HCO/Ir(111) with 1.9 acac nm⁻² preadsorbed, 1.61 nm² cell, acac: acetylacetonate by r²SCAN+rVV10//rev-vdW-DF2 (remark: the same calculation in rev-vdW-DF2 missed its lab check on clean surfaces; the clean surface's cell may differ in width) => change in adsorption energy relative to the clean surface (positive = weaker binding) 0.02 eV